Calculations on arsenic substituting for antimony (AsSb) (site 1 of 3) in Ga7P4Sb3 (#8) (1/9 substitution) with MACE-MPA-0 (machine-learned potential) yield a ΔE_sub of -0.62 eV.
With DFT-PBEsol, we obtain for InSnBi (110) (#216) (film 5.2 angstroms in thickness) a surface energy γ of 0.31 J/m^2.